Simulation summary

formula & system & method & remark & ligand-uptake reaction energy [eV] \\
\hline
CoF$_2$ (110) surface & reaction CoCl* + F* + SiCl4(g) → CoCl2* + SiFCl3(g) at a top Co atom (originally bonded to 5 F), 1.25 nm² cell & rev-vdW-DF2//r2SCAN+rVV10 & not checked against measurements; a structure isn't fully relaxed; its electronic state is in doubt & -0.83 \\
F-terminated α-Al$_2$O$_3$(0001) (10.2 F/nm²) & reaction Al(NMe2)2* + F* + HNMe2(g) → Al(NMe2)3* + HF(g) at a top Al atom (originally bonded to 3 F and 3 O), in a rebuilt form of the surface, 1.37 nm² cell & RPBE//r2SCAN+rVV10 & not checked against measurements; a state may be metastable; the surface has many rebuilt forms, and lower ones may exist & 2.33 \\
amorphous-state ZrF$_4$ & reaction Zr(py)* + pyridine(g) → Zr(py)2* (py = pyridine) at a top Zr atom (originally bonded to 6 F), 1.39 nm² cell & rev-vdW-DF2//r2SCAN+rVV10 & not checked against measurements; one site of one small amorphous model & -1.37 \\
β-PbF2(111) & reaction PbI* + F* + SiI4(g) → PbI2* + SiFI3(g) at a top Pb atom (originally bonded to 7 F), 1.35 nm² cell & ωB97M-V//r2SCAN+rVV10 & not checked against measurements; may include a rearrangement of the surface & -1.11 \\